DFT results

## Al$_8$N$_4$P$_2$SbAs in Pm
LDA results
remark: doubtful: it includes the strain energy of another functional's geometry
ΔE$_{mix}$ vs. R3m Al$_4$N$_2$PAs and R3m Al$_4$N$_2$PSb: 49.74 meV/atom